First-principles data

compound & space group & method & result \\
\hline
monoclinic Bi1 Se3 Sr1 & C2/m, No. 12 & r2SCAN+rVV10 shifted to the HSE06 gap & n(589 nm) for E ⊥ bc 3.78; refractive index for 589 nm light polarised parallel to the b-axis 4.97; index of refraction for c-polarized light (589 nm) 4.50 \\
trigonal Ca1 F6 Rh1 & P312, No. 149 & r2SCAN & elastic tensor component C11 55.6 GPa; elastic tensor component C12 33.3 GPa; elastic tensor component C13 43.3 GPa; elastic tensor component C33 88.9 GPa; elastic tensor component C44 37.5 GPa; elastic tensor component C15 13.1 GPa \\